First-principles data

Calculations on interstitial F in α-GeTe (R3m) (with the pure elements as reservoirs) with DFT-HSE06 (remark: a lower state may be missing; not checked against measurements) yield an energy of defect formation with the Fermi level at the gap centre of -1.87 eV, an equilibrium charge state for a mid-gap Fermi level of -1 e, a defect formation energy of the +1 charge state for EF at the valence band edge of -1.62 eV and a defect formation energy of the -1 charge state for EF at the valence band edge of -1.51 eV. With DFT-HSE06, we obtain for As substituting for Ti in rhombohedral BaTiO₃ (chemical potentials referenced to the elemental phases) (remark: a hybrid suits this metal reservoir poorly; not checked against measurements) an energy of defect formation with the Fermi level at the gap centre of 6.30 eV, an equilibrium charge state for a mid-gap Fermi level of 1 e, a defect formation energy of the +1 charge state for EF at the valence band edge of 4.16 eV and a defect formation energy of the -1 charge state for EF at the valence band edge of 9.67 eV. Calculations on Cl on O's site in rutile GeO2 (P42/mnm) (with the pure elements as reservoirs) with rev-vdW-DF2 with HSE06 band edges (remark: not converged with the cell's size; not checked against measurements) yield an energy of defect formation with the Fermi level at the gap centre of 4.18 eV and an equilibrium charge state for a mid-gap Fermi level of 1 e. With r²SCAN with HSE06 band edges, we obtain for Ta substituting for Hf in monoclinic HfZrO₄ (P2₁) (ordered compound, μi set to the pure elements) (remark: not checked against measurements) an energy of defect formation with the Fermi level at the gap centre of 1.69 eV and an equilibrium charge state for a mid-gap Fermi level of 1 e. Calculations on I substituting for P in cubic InP (F-43m) (chemical potentials referenced to the elemental phases) with DFT-HSE06 (remark: not checked against measurements) yield an energy of defect formation with the Fermi level at the gap centre of 0.77 eV, an equilibrium charge state for a mid-gap Fermi level of 2 e and a defect formation energy of the +2 charge state for EF at the valence band edge of -0.64 eV. Calculations on Hf substituting for Cu in cuprite (Cu₂O) (chemical potentials referenced to the elemental phases) with r²SCAN with HSE06 band edges (remark: not checked against measurements) yield an energy of defect formation with the Fermi level at the gap centre of -2.03 eV and an equilibrium charge state for a mid-gap Fermi level of 1 e. With DFT-HSE06, we obtain for a N interstitial in β-Ga₂O₃ (chemical potentials referenced to the elemental phases) (remark: a lower state may be missing; not checked against measurements) an energy of defect formation with the Fermi level at the gap centre of 4.72 eV, an equilibrium charge state for a mid-gap Fermi level of 1 e, a defect formation energy of the +3 charge state for EF at the valence band edge of -0.85 eV, a defect formation energy of the +1 charge state for EF at the valence band edge of 2.61 eV, a defect formation energy of the 0 charge state for EF at the valence band edge of 4.77 eV and a defect formation energy of the -1 charge state for EF at the valence band edge of 8.90 eV. Calculations on Na substituting for Zr in ferroelectric orthorhombic ZrO₂ (chemical potentials referenced to the elemental phases) with rev-vdW-DF2 with HSE06 band edges (remark: not checked against measurements) yield an energy of defect formation with the Fermi level at the gap centre of 6.58 eV and an equilibrium charge state for a mid-gap Fermi level of -3 e.